Simulation summary

Q: What does PET-OMat-S (machine-learned potential) give for TaTiSi [P-62m, hexagonal]?
A: The lowest optical phonon at the zone centre (negative if imaginary) is 116.8 cm⁻¹.